MnRuNiGa (space group F-43m), (110) face, 6.2 Å thick film by DFT-r2SCAN -> magnetization M 1.1 μB per atom
VSnSe4 (space group C2/m) by HSE06+D3(BJ) -> magnetization M 0.2 μB per atom